| Crystal | Space group | Functional | Result |
|---|---|---|---|
| Ca2Pt2InGe3 | Cm | r²SCAN | worst-axis ρ_0λ 20.5 ×10⁻¹⁶ Ω m² |
| Al1 Ba1 Ir1 Zn2 | P4/mmm | r²SCAN | worst-axis ρ_0λ 37.0 ×10⁻¹⁶ Ω m² |
| Ca2 Ga7 Ir1 | P-4m2 | r²SCAN | worst-axis ρ_0λ 45.2 ×10⁻¹⁶ Ω m² |
| Cr1 Mn1 Nb2 | P4/mmm | r²SCAN | worst-axis ρ_0λ 11.0 ×10⁻¹⁶ Ω m²; spin polarization of the current -32 % |
| As4 Rh4 Sc3 | Immm | r²SCAN | worst-axis ρ_0λ 38.7 ×10⁻¹⁶ Ω m² |
| Bi1 Ge1 La1 | Cmcm | r2SCAN+rVV10 | worst-axis ρ_0λ 86.7 ×10⁻¹⁶ Ω m² |
| Zr2Pd3 | Cmcm | r²SCAN | worst-axis ρ_0λ 21.6 ×10⁻¹⁶ Ω m² |
| B2 Ge1 Rh5 | Immm | r²SCAN | worst-axis ρ_0λ 22.0 ×10⁻¹⁶ Ω m² |
| Ra2Am(BO3)2 | C2/m | r²SCAN | worst-axis ρ_0λ 923 ×10⁻¹⁶ Ω m²; spin polarization of the current 99 % |
| PdCu4Ga | P-3m1 | r²SCAN | worst-axis ρ_0λ 8.81 ×10⁻¹⁶ Ω m² |
| MnAu5 | P-62m | r²SCAN | worst-axis ρ_0λ 14.1 ×10⁻¹⁶ Ω m² |
| Ag5 Br8 Cu1 | I-4 | r2SCAN+U+rVV10 | worst-axis ρ_0λ 84.9 ×10⁻¹⁶ Ω m²; spin polarization of the current -15 % |